formula, symmetry, functional, distance to the next valence band [eV]
InGa2I3, I4/mmm, r2SCAN+rVV10, 0.75
CsNaMg2Bi2, "P4mm, tetragonal", r2SCAN+rVV10, 0.00
NaMgPO4, Pnma, DFT (r2SCAN), 0.00
Na2Y2O(BO3)2, "P2_1/c, monoclinic", DFT (r2SCAN), 0.00
Rb2Pb4O7, P-1, DFT (r2SCAN), 0.06
K2Li2CeS4, "C2/m, monoclinic", DFT (r2SCAN), 0.08
Sr7O(BO3)4, "C2/c, monoclinic", DFT (r2SCAN), 0.00
NaPbTaO5, "C2/c, monoclinic", DFT (r2SCAN), 0.07
Ac2O2(CN2), "P-3m1, trigonal", DFT (r2SCAN), 0.04
SiBr2F10, "P2_1/c, monoclinic", r2SCAN+rVV10, 0.00
PmCuOS, "P4/nmm, tetragonal", DFT (r2SCAN), 0.00
Ag2AuInBr6, "R3, rhombohedral", r2SCAN+rVV10, 0.00
CaNb2O3(PO4)2, "C2/c, monoclinic", DFT (r2SCAN), 0.04
TlBaPS4, "P2_1/m, monoclinic", r2SCAN+rVV10, 0.08
NaAlUO5, C2/c, DFT (r2SCAN), 0.01
SrGa2S4, I422, DFT (r2SCAN), 0.00
Mg3ZrTi2N6, "C2/m, monoclinic", DFT (r2SCAN), 0.00
BaMgS2, Pnma, r2SCAN+rVV10, 0.00
half-Heusler YPdSb, -, DFT (r2SCAN), 0.00
KAuCl2, R-3m, r2SCAN+rVV10, 0.00
CaCuScTe3, "Cmcm, orthorhombic", r2SCAN+rVV10, 0.00
Mg2Al4Si5O18, "P1, triclinic", DFT (r2SCAN), 0.17
C6H11BrO2, P21/c, r2SCAN+rVV10, 0.00
C10H16Ga2, P21/c, r2SCAN+rVV10, 0.00